Calculations on cubic Ga4 N3 P1 (P-43m) with PET-MAD-S 1.6 (machine-learned potential) yield an E_mix (ref. GaP and GaN, both F-43m) of 210.2 meV per atom.